formula; space group; system; functional; remark; result; experiment
zinc silicate-II; -; -; HSE; -; E_form -2.2 eV/atom; Zn2SiO4 (R-3): formation enthalpy -1636.7 kJ/mol, or -2.4233 eV/atom (298 K)
ScPd7As2(100) surface; I4/mmm, No. 139; 8.0 Å thin film; GGA-PBEsol; -; specific surface energy 1.4 J/m²; -
PdZn3; C2/m, No. 12; neutral Zn vacancy (VZn) (site 3 of 3), calculated in a cell of 32 atoms; GGA-PBEsol; -; average DOS within approximately ±0.4 eV of the Fermi level 0.309 states/eV per atom; -
Ga2AlB2As5; R3m; (11-20) surface, 7.5 Å film; GAM; doubtful: it includes the strain energy of another functional's geometry; specific surface energy 0.3 J/m²; -
GdIn; R-3m, No. 166; -; LDA; -; magnetic moment per atom 3.6 Bohr magnetons per atom; -
titanium dioxide; I4/m, No. 87; O-site Cl (ClO) (2-fold site), site fraction 1/24; GFN1-xTB (tight binding); -; "computed largest gap near E_F 1.789 eV; computed energy gap between occupied and unoccupied states 0.000 eV"; undoped TiO2 (anatase, I41/amd): band gap 3.2 eV (bulk value)
Hg2As3Br; C2/c; (110) surface, 12.1 Å film; HISS; -; computed lowest direct bandgap 2.012 eV; -
SrLa4Te5(100) surface; I4/mmm, No. 139; 4.5 Å thin film; r²SCAN; -; average DOS within approximately ±0.2 eV of the Fermi level 1.237 states/eV per atom; -
NbWS4; P2/m, No. 10; -; rev-vdW-DF2; -; "average DOS within approximately ±0.4 eV of the Fermi level 0.458 states/eV per atom; ΔH_mix relative to NbS2 (R-3m) and WS2 (R-3m) 1.485 meV atom⁻¹"; -
Hf2NbC3; P-3m1; neutral Nb-on-Hf antisite, 24-atom cell; LAK; -; average DOS within approximately ±0.4 eV of the Fermi level 0.236 states/eV per atom; -
Pd3AuSb8; R-3; Pb substituting for Sb (next to 1 Au, 2 Pd and 1 Sb), 1 in 16; GGA-PBEsol; -; ΔE_sub 0.4 eV; -
Rh4Cu(10-11) surface; R-3m, No. 166; 9.2 Å thin film; r²SCAN; -; specific surface energy 2.5 J/m²; -
Ta2WMoSe8; P-6m2, No. 187; neutral Ta vacancy (VTa), calculated in a cell of 36 atoms; r2SCAN-L; -; average DOS within approximately ±0.4 eV of the Fermi level 0.360 states/eV per atom; -
RbCuCl3; I4/mcm; -; GGA-PBEsol; -; average DOS within approximately ±0.2 eV of the Fermi level 0.192 states/eV per atom; -
HfTiCu3(100) surface; P4/nmm, No. 129; 4.8 Å thin film; r²SCAN; -; computed energy gap 0.0 eV; -
Zr2Al2Si2C5; R-3m; neutral Al vacancy, 33-atom cell, from the pure elements; HSE; doubtful: it includes the strain energy of another functional's geometry; formation energy 4.6 eV; -
K2VBr6; -; (111) slab, approximately 12 Å thick, indexed in the unit cell of the ordered structure; r²SCAN; doubtful: differences from other cells or methods may come from unequal k-meshes, smearings or other settings; computed energy gap 0.0 eV; -
NbPt9Ga2; P4/mmm, No. 123; Ga-site Si (SiGa), site fraction 1/4; r²SCAN; -; ΔE_sub 0.3 eV; -
Pt2GeSn; Pmmn, No. 59; -; BLYP; -; average DOS within approximately ±0.2 eV of the Fermi level 0.394 states/eV per atom; -
Pt4SSe6Te; Cm, No. 8; neutral Pt vacancy (VPt) (site 3 of 4), calculated in a cell of 24 atoms; r2SCAN+rVV10; -; "average nearest-neighbor outward relaxation at the defect site 0.072 Å; largest displacement of a host atom 0.262 Å"; -
Pd2Au5Zn; Pbam, No. 55; -; r²SCAN; -; average DOS within approximately ±0.4 eV of the Fermi level 0.259 states/eV per atom; -
Hf3Cu4Si2(10-10) surface; P-62m, No. 189; 5.4 Å thin film; HSE; -; computed energy gap 0.0 eV; -
Mg2CuAs2O8; P-1, No. 2; neutral He at an interstitial site (He_i), calculated in a cell of 26 atoms; r2SCAN+rVV10; -; "total magnetic moment per cell 2 Bohr magnetons; maximum site-projected spin moment 0.702 Bohr magnetons"; -
Hf2CoNiGe4; Pm, No. 6; -; LDA; -; average DOS within approximately ±0.4 eV of the Fermi level 0.450 states/eV per atom; -